crystal  space group  functional  theoretical band gap [eV]
SrPbHf2O6  No. 25  PBE0@PBE  5.6